crystal	symmetry	system	functional	mean Ta 4f7/2 binding energy with a core hole [eV]	range of the Ta 4f7/2 binding energies over the sites [eV]
monoclinic Ta$_{2}$NiH$_{3}$	Cc	element: Ta	r2SCAN, with a core hole	22.99	0.08